First-principles data

| crystal | symmetry | system | theory | remark | result |
|---|---|---|---|---|---|
| IGZO | R3m, No. 160 | Sc_Zn | DD-RSH-CAM | - | nearest-neighbor Sc-O distance (charge state +1) 1.99 angstrom; off-center distance of the Sc dopant, charge state +1 0.08 angstrom |
| bixbyite diindium trioxide | Ia-3, No. 206 | Sc_In, 24d Wyckoff site with 6 oxygen neighbors, average site–O distance 2.19 Å | DD-RSH-CAM | this charge state isn't settled | nearest-neighbor Sc-O distance (charge state +2) 2.07 angstrom; off-center distance of the Sc dopant, charge state +2 0.22 angstrom |